Simulation summary

UVB4 (Cmmm), compare: structure by LDA → theoretical Kohn–Sham gap in the local-density approximation (LDA) 0.00 eV